DFT results

According to r²SCAN, ScZnSn (space group P63/mmc) has a N(E_F) including spin-orbit coupling of 0.19 per eV per atom.

At the r²SCAN level, CaMg4Rh (space group Pmma) shows a B_0 of 43 GPa.